We ran r2SCAN on an O atom (bonded to 1 In and 2 Zn; 2.64 Å from the defect) at interstitial H (charge +1; as a hydroxyl; nearest metals Zn at 2.4 Å, Zn at 2.5 Å, In at 2.7 Å, Ga at 3.5 Å and In at 3.6 Å) in InGaZnO4 (amorphous, low density, 5.24 g/cm³) (remark: such values missed their lab check; a learned potential made the glass) and found that its nuclear quadrupole coupling constant C_Q of ¹⁷O is 4.74 MHz and its quadrupolar asymmetry is 0.53.